Simulation summary

| formula | case | functional | remark | contribution of the assigned motion to the band [%] |
|---|---|---|---|---|
| α-cristobalite SiO2(101) surface with 4.9 single silanol groups per nm² | band of the rock of OH2 bonded to La (mixed with the wag of OH2 bonded to La; one mode per cell) at the reacting site after the step La-O-H* + Hf(NMe2)4 → La-O-Hf(NMe2)3* + HNMe2 (earlier: LaCp3 binds at O-H and loses Cp as CpH, then H2O replaces the grafted group's Cp with OH, releasing CpH (twice)), 1.6 nm² cell | r²SCAN+rVV10 | other bonds also changed, which the equation doesn't show; the product may have lower forms | 39 |